According to DFT (r2SCAN), orthorhombic K3SbS4 has a powder SHG coefficient of 8.93 pm/V, a maximum SHG coefficient d for parallel pump and harmonic polarizations of 14.0 pm/V and a Miller's delta of 0.450 pm/V.
At the DFT (r2SCAN) level, MgBi2S4 in C2/m, no. 12 (remark: without LO-TO splitting) shows a highest Γ-point phonon frequency of 334 cm⁻¹.
According to DFT (r2SCAN), AlCaGeF in P4/nmm, no. 129 has a phonon band center of 213 cm⁻¹, a ΘD from the first moment of the phonon DOS of 408 K, a maximum phonon gap width Δω_max of 0 cm⁻¹, a vibrational zero-point energy of 39.6 meV per atom and a cV(298 K) of 0.570 kJ/(kg K).
According to r2SCAN+rVV10, MnZn3Te4 in P-43m, no. 215 (for T = 600 K) has a frequency below which phonons contribute 50% of κL of 28 cm⁻¹ and a frequency below which phonons contribute 90% of κL of 73 cm⁻¹.
At the r2SCAN+U and HSE06 level, NiZnF5 in C2/c, no. 15 shows a wavenumber ν̃ of the most intense IR line of 630 cm⁻¹, an IIR of the strongest band of 581 km/mol, a total infrared absorption intensity of 1797 km/mol and a highest infrared-active longitudinal optical mode frequency of 720 cm⁻¹.
At the r2SCAN+U level, CaTaWO6 in P42nm (at 300 K) shows a lattice contribution to the thermal conductivity of 6.6 W m⁻¹ K⁻¹, a monoisotopic lattice thermal conductivity of 6.6 W m⁻¹ K⁻¹, a lattice thermal conductivity at a grain size of 100 nm of 4.5 W m⁻¹ K⁻¹, a lattice thermal diffusivity (D_lat) of 2.6 mm²/s, an isochoric heat capacity per unit volume of 2.53 MJ/(m³ K) and a heat-capacity-weighted anharmonic linewidth (% of frequency) of 2.5.
According to DFT (r2SCAN), Ca2LaTaN4 in Pmn21 (remark: signs depend on the cell's orientation) has a piezoelectric charge constant (d15) of -3.5 pC/N, a piezoelectric charge constant (d24) of -3.7 pC/N, a piezoelectric charge constant (d31) of -33.6 pC/N, a piezoelectric charge constant (d32) of -26.2 pC/N and a piezoelectric charge constant (d33) of 83.5 pC/N.
According to DFT (r2SCAN), CuY2B4O10 in P2_1/c, no. 14 has a mean on-site interatomic force constant (IFC) for Y of 250 N/m, a mean on-site interatomic force constant (IFC) for Cu of 224 N/m, a mean on-site interatomic force constant (IFC) for B of 468 N/m and a mean on-site interatomic force constant (IFC) for O of 340 N/m.